Compound & Symmetry & Theory & Magnetization M [μ_B/atom] \\
\hline
monoclinic Zr₈Fe₂Zn & C2/m & r2SCAN & 0.00 \\
tetragonal RbK₂Mn₂F₇ & I4/mmm & r2SCAN+U & 0.00 \\